DFT results

[HSE06-D3(BJ) on r2SCAN+rVV10 geometries] one O2 molecule on free-standing monolayer 1H-WS2 with two S vacancies, one in each face and as close as they can be, in its physisorption well (remark: the molecule can also react with the sheet): total m_spin = 2 Bohr magnetons, calculated band gap at Γ for a periodic sheet of 79 atoms = 1.82 eV
[HSE] an adatom of Ti on free-standing monolayer 1T-ZrS2 (remark: such sites, shapes and spins missed their lab check): total magnetic moment (spin only) in charge state -1 = 1 Bohr magnetons, nearest-neighbor distance of the Ti atom (to S) in the -1 charge state = 2.33 angstrom, height of titanium above the surface atomic plane of the 2D layer (charge state -1) = 0.86 angstrom, Bader charge of the Ti atom in charge state -1 = 1.29 e, total magnetic moment (spin only) in charge state -2 = 0.0 Bohr magnetons, nearest-neighbor distance of the Ti atom (to S) in the -2 charge state = 2.30 angstrom
[HSE] silicon monovacancy near the interface of Si3N4 with the (001) face of silicon, 3.8 Å on the Si side of interface 2, site bonded to 4 Si atoms (remark: one site in one model): net spin moment, q = -1 = 1 Bohr magnetons, shortest Si–Si internuclear distance across the vacancy with defect charge q = -1 = 2.55 angstrom, largest local magnetic moment by Hirshfeld analysis, on Si, charge state -1 = 0.27 Bohr magnetons
[HSE] hydrogen interstitial near the heterointerface of an amorphous Al2O3 film on amorphous In3GaZn2O8, on the a-In3GaZn2O8 side, 5.3 Å from interface 1, bonds: 1 O at charge +1, 1 In and 1 Zn at charge -1 (remark: one site in one model): net spin moment, q = -1 = 0.00 Bohr magnetons, closest-neighbor bond length of the H atom, to Zn, charge state -1 = 1.743 angstrom, q_IAO(H), charge state -1 = -0.38 e
[HSE] an O vacancy with added N near the interface of amorphous Al2O3 on bixbyite In2O3(001), 7.3 Å into the bixbyite In2O3 from interface 1 (remark: one site in one model): net spin moment, q = +1 = 0.00 Bohr magnetons, closest-neighbor bond length of the N atom, to O, charge state +1 = 1.55 angstrom, q_IAO(N), charge state +1 = -0.58 e
[HSE] free-standing 1T-ZrSe2 monolayer with Zr at the Se site (remark: the same atoms are lower as another defect; the spin is unsure; a carrier spreads over the cell; such sites, shapes and spins missed their lab check): total magnetic moment (spin only) in charge state 0 = 2 Bohr magnetons
[HSE] near-interfacial nitrogen vacancy in the Al2O3/GaN(0001) system, depth 0.9 Å in GaN, interface 2 = N-polar (000-1) GaN meeting Al2O3, 1 Al + 3 Ga nearest neighbours (remark: one site in one model): net spin moment, q = +1 = 0.00 Bohr magnetons, shortest Ga–Ga internuclear distance across the vacancy with defect charge q = +1 = 3.01 angstrom
[HSE] Ga on B's site beside a vacancy of N in free-standing monolayer h-BN (remark: such sites, shapes and spins missed their lab check): total magnetic moment (spin only) in charge state +1 = 0.0 Bohr magnetons, nearest-neighbor distance of the Ga atom (to N) in the +1 charge state = 1.79 angstrom, Bader charge of the Ga atom in charge state +1 = 1.12 e, total magnetic moment (spin only) in charge state 0 = 1 Bohr magnetons, nearest-neighbor distance of the Ga atom (to N) in the 0 charge state = 1.84 angstrom, Bader charge of the Ga atom in charge state 0 = 1.15 e
[HSE] Ga dangling bond (two As and one O neighbours) near the interface of Al2O3 on Ga-terminated GaAs(001), 0.5 Å inside GaAs from interface 2, where its bottom cation-terminated (001) surface meets Al2O3 (remark: one site in one model): net spin moment, q = +1 = 0.00 Bohr magnetons, closest-neighbor bond length of the Ga atom, to O, charge state +1 = 1.822 angstrom, q_IAO(Ga), charge state +1 = 0.59 e
[HSE] H interstitial near the m-HfO2(001)/a-SiO2 interface, 0.9 Å deep in the amorphous SiO2 measured from interface #1, number of bonds: 1 to O for charge +1 e, 1 to Si for charge -1 e (remark: one site in one model; the H stays a proton, with its electrons on the stack's own atoms): net spin moment, q = 0 = 1 Bohr magnetons, closest-neighbor bond length of the H atom, to O, charge state 0 = 0.996 angstrom, q_IAO(H), charge state 0 = 0.29 e, largest local magnetic moment by Hirshfeld analysis, on Si, charge state 0 = 0.46 Bohr magnetons
[HSE] Sn-substitutional Sb in freestanding ML SnO (remark: such sites, shapes and spins missed their lab check): total magnetic moment (spin only) in charge state -1 = 0.0 Bohr magnetons, nearest-neighbor distance of the Sb atom (to O) in the -1 charge state = 2.04 angstrom, Bader charge of the Sb atom in charge state -1 = 0.95 e, total magnetic moment (spin only) in charge state -2 = 1 Bohr magnetons, nearest-neighbor distance of the Sb atom (to O) in the -2 charge state = 2.03 angstrom, Bader charge of the Sb atom in charge state -2 = 0.30 e
[HSE] V_O near the a-SiO2/a-InGaZnO4 interface, model 2, distance to interface 1 = 2.3 Å, in a-InGaZnO4, nearest neighbors 1 × Ga, 1 × In, 1 × Zn (remark: one site in one model; the defect moves or rebonds away from this site): net spin moment, q = +2 = 0.00 Bohr magnetons, d_min(Ga-Zn) across the vacancy, q = +2 = 3.26 angstrom
[HSE] C interstitial near the SiO2/4H-SiC(11-20) interface, amorphous SiO2 side of interface 1, depth 2.2 Å, bound to 1 O and 1 Si in the +2 charge state, 1 O and 2 Si in the -2 state (remark: one site in one model): net spin moment, q = +1 = 1 Bohr magnetons, closest-neighbor bond length of the C atom, to O, charge state +1 = 1.163 angstrom, q_IAO(C), charge state +1 = -0.01 e, largest local magnetic moment by Hirshfeld analysis, on O, charge state +1 = 0.36 Bohr magnetons
[HSE] W-substitutional Sc in freestanding ML 2H-WSe2 (remark: the spin is unsure; may be a broken-symmetry spin state; such sites, shapes and spins missed their lab check): total magnetic moment (spin only) in charge state +1 = 0.0 Bohr magnetons
[r2SCAN+rVV10] free-standing pristine monolayer 1T-PtSe2, in a periodic sheet of 48 atoms: total m_spin = 0.00 Bohr magnetons, radius of the widest straight channel through the sheet (to the nuclei) = 1.22 Å
[HSE] SiO2 on strained Si0.75Ge0.25(110), lattice-matched in-plane to Si, Si dangling bond (backed by three Si, a centre of the Pb family) with added F near the interface, 0.8 Å from interface 2 on the Si0.75Ge0.25 side (remark: one site in one model): net spin moment, q = 0 = 0.00 Bohr magnetons, closest-neighbor bond length of the F atom, to Si, charge state 0 = 1.603 angstrom, q_IAO(F), charge state 0 = -0.53 e
[HSE] hydrogen interstitial near the heterointerface of an amorphous HfO2 film on amorphous InGaZnO4, 5.2 Å deep in the amorphous HfO2 measured from interface #1, number of bonds: 1 to O for charge +1 e, 2 to Hf for charge -1 e (remark: one site in one model): net spin moment, q = +1 = 0.00 Bohr magnetons, closest-neighbor bond length of the H atom, to O, charge state +1 = 0.979 angstrom, q_IAO(H), charge state +1 = 0.38 e
[HSE] interstitial H near the Si(001)/Si4O5N2 interface, 0.5 Å into the Si from interface 2, bonded to 1 N at charge +1, bonded to 1 Si at charge -1 (remark: one site in one model): net spin moment, q = 0 = 1 Bohr magnetons, closest-neighbor bond length of the H atom, to Si, charge state 0 = 1.462 angstrom, q_IAO(H), charge state 0 = -0.15 e, largest local magnetic moment by Hirshfeld analysis, on Si, charge state 0 = 0.37 Bohr magnetons
[HSE] oxygen vacancy with 2 incorporated hydrogen atoms near the interface of amorphous Al2O3 on amorphous InGa3Zn2O8, depth in a-Al2O3 = 5.2 Å, relative to interface 1 (remark: one site in one model): net spin moment, q = +1 = 1 Bohr magnetons, largest local magnetic moment by Hirshfeld analysis, on H, charge state +1 = 0.50 Bohr magnetons
[HSE] interstitial H near the pseudomorphic Al0.5Ga0.5N/GaN(0001) interface, 2.4 Å into the Al0.5Ga0.5N from interface 1, the Ga face, (0001), of GaN against Al0.5Ga0.5N, bonded to 1 N at charge +1, bonded to 2 Al + 1 Ga at charge -1 (remark: one site in one model): net spin moment, q = 0 = 1 Bohr magnetons, q_IAO(H), charge state 0 = 0.04 e, largest local magnetic moment by Hirshfeld analysis, on H, charge state 0 = 0.34 Bohr magnetons
[HSE] interstitial H near the Si(110)/SiO2 interface, d = 2.2 Å into Si from interface 1, 2-fold Si coordination for q = +1, 1-fold for q = -1 (remark: one site in one model): net spin moment, q = -1 = 0.00 Bohr magnetons, closest-neighbor bond length of the H atom, to Si, charge state -1 = 1.725 angstrom, q_IAO(H), charge state -1 = -0.27 e
[HSE] Mo-substitutional Ir in freestanding ML 2H-MoTe2 (remark: may be a broken-symmetry spin state; such sites, shapes and spins missed their lab check): total magnetic moment (spin only) in charge state 0 = 1 Bohr magnetons, total magnetic moment (spin only) in charge state -1 = 2 Bohr magnetons
[HSE] Ge dangling bond (backed by two Ge and one O) with P in place of the Ge near the interface of Al2O3 on Ge(001), d = 0.8 Å into Ge, interface 1: upper Ge(001)/Al2O3 (remark: one site in one model): net spin moment, q = -2 = 0.00 Bohr magnetons, closest-neighbor bond length of the P atom, to Ge, charge state -2 = 2.301 angstrom, q_IAO(P), charge state -2 = -0.27 e
[HSE] an O vacancy with added N near the interface of amorphous Al2O3 on amorphous InGaZnO4, 5.1 Å into the amorphous Al2O3 from interface 2 (remark: one site in one model): net spin moment, q = +2 = 1 Bohr magnetons, closest-neighbor bond length of the N atom, to O, charge state +2 = 1.361 angstrom, q_IAO(N), charge state +2 = -0.34 e, largest local magnetic moment by Hirshfeld analysis, on N, charge state +2 = 0.61 Bohr magnetons
[HSE] N vacancy near the Si3N4/GaN interface, polar faces of GaN, interface 2: N-polar GaN(000-1) against Si3N4, site 3.3 Å into GaN with 4 Ga neighbours (remark: one site in one model): net spin moment, q = +2 = 1 Bohr magnetons, shortest Ga–Ga internuclear distance across the vacancy with defect charge q = +2 = 3.40 angstrom, largest local magnetic moment by Hirshfeld analysis, on Ga, charge state +2 = 0.20 Bohr magnetons
[HSE] V_O with added N near the a-Al2O3/a-InGaZn4O7 interface, depth in a-Al2O3 = 5.2 Å, relative to interface 1 (remark: one site in one model): net spin moment, q = -1 = 0.00 Bohr magnetons, closest-neighbor bond length of the N atom, to Al, charge state -1 = 1.778 angstrom, q_IAO(N), charge state -1 = -1.14 e
[HSE] vacancy of S in free-standing monolayer MoS2 (2H) under 2% biaxial compression (remark: such sites, shapes and spins missed their lab check): total magnetic moment (spin only) in charge state +1 = 1 Bohr magnetons, total magnetic moment (spin only) in charge state 0 = 0.0 Bohr magnetons, total magnetic moment (spin only) in charge state -1 = 1 Bohr magnetons
[HSE] Sb_Sn in free-standing puckered monolayer SnSe (remark: such sites, shapes and spins missed their lab check): total magnetic moment (spin only) in charge state -1 = 0.0 Bohr magnetons, nearest-neighbor distance of the Sb atom (to Se) in the -1 charge state = 2.60 angstrom, Bader charge of the Sb atom in charge state -1 = 0.49 e, total magnetic moment (spin only) in charge state -2 = 1 Bohr magnetons, nearest-neighbor distance of the Sb atom (to Se) in the -2 charge state = 2.59 angstrom, height of antimony above the surface atomic plane of the 2D layer (charge state -2) = 0.81 angstrom
[HSE06+D3(BJ)] S on O's site near the interface of amorphous Al2O3 on monolayer MoS2, 1.0 Å into the amorphous Al2O3 from interface 1, at a site bonded to 3 Al (remark: one site in one model): net spin moment, q = 0 = 0.00 Bohr magnetons, closest-neighbor bond length of the S atom, to Al, charge state 0 = 2.226 angstrom, q_IAO(S), charge state 0 = -0.50 e
[HSE] interstitial H near the interface of amorphous Al2O3 on β-Ga2O3(-201), 0.0 Å into the β-Ga2O3 from interface 2, bonded to 1 O at charge +1, bonded to 1 Ga at charge -1 (remark: one site in one model): net spin moment, q = +1 = 0.00 Bohr magnetons, closest-neighbor bond length of the H atom, to O, charge state +1 = 0.970 angstrom, q_IAO(H), charge state +1 = 0.41 e
[HSE] near-interface Si dangling bond with three Si neighbours in Al2O3/SiO2/Si(001), d = 0.5 Å into Si, interface 1: upper Si(001)/SiO2 (remark: one site in one model): net spin moment, q = +1 = 0.00 Bohr magnetons, shortest bond length of the Si atom, to Si, charge state +1 = 2.302 angstrom, q_IAO(Si), charge state +1 = 0.21 e
[r²SCAN] additional Na atom dissolved in a-SiC:H (42% H), in the +1 charge state, mean over the most stable site of each cell (remark: the glass is a bond-switching model): N↑ − N↓ = 0 Bohr magnetons